First-principles data

Q: What does r²SCAN give for NdPd2Ag5 in I4/mmm, tetragonal (remark: 4f levels left out)?
A: The calculated band gap is 0.00 eV.